Simulation summary

At the r2SCAN+SOC level, Ir5RhSi4 in C2/m shows a density of electronic states g(E) within roughly 0.2 eV on either side of the Fermi level of 0.210 states/eV per atom.

At the WC level, Zr4CoAg in P4/mmm shows a density of electronic states g(E) within roughly 0.2 eV on either side of the Fermi level of 0.672 states/eV per atom, a spin polarisation in the vicinity of the Fermi level of -3.06 % and a highest spin moment of any atom of 0.844 μ_B.

According to PBEsol+SOC, LaFe2Ga2 in I4/mmm has a density of electronic states g(E) within roughly 0.2 eV on either side of the Fermi level of 0.819 states/eV per atom, a highest spin moment of any atom of 2.100 μ_B and a maximum on-site orbital magnetic moment (absolute value) of 0.081 μ_B.

According to WC, CaB2C2 in Pnnm has a density of electronic states g(E) within roughly 0.2 eV on either side of the Fermi level of 0.064 states/eV per atom.